r2SCAN+D3(BJ) run on SnO₂ [P3₁21, trigonal], +1% (101̄0) biaxial strain, out-of-plane dimension fixed finished: conduction-band effective mass = 0.33 m_e [lab value: unstrained SnO2 (P42/mnm): electron mass 0.3 m_e (density-of-states)]
DFT-LDA run on wurtzite GaP finished: conduction-band effective mass = 0.17 m_e [lab value: GaP (F-43m): electron mass 0.25 m_e (n-type, cyclotron mass, B along [100], pulsed-field cyclotron resonance)]
DFT (r2SCAN) run on Cd2HgZnSe4 [P3m1] finished: conduction-band effective mass = 0.06 m_e
DFT (PBE) run on ScY2AlN4 [P-42m] finished: conduction-band effective mass = 0.34 m_e
DFT-LDA run on cubic BaTiO₃ finished: conduction-band effective mass = 0.55 m_e [lab value: BaTiO3 (phase not stated): electron mass 10 m_e (smallest effective mass, slightly oxygen-deficient)]
GFN1-xTB (tight binding) run on GeSi4 [R3m] (remark: doubtful: the gap is so narrow that the bands may be inverted) finished: conduction-band effective mass = 0.31 m_e
DFT (PBE) run on ZnTe [P6₃mc, hexagonal], uniaxially strained by -0.75% along [112̄0] finished: conduction-band effective mass = 0.09 m_e [lab value: unstrained ZnTe (F-43m): electron mass 0.12 m_e (average weighted mass)]
DFT (PBEsol) run on ZrGeO₄ [I4̄m2, tetragonal], external pressure of 4 GPa finished: conduction-band effective mass = 0.60 m_e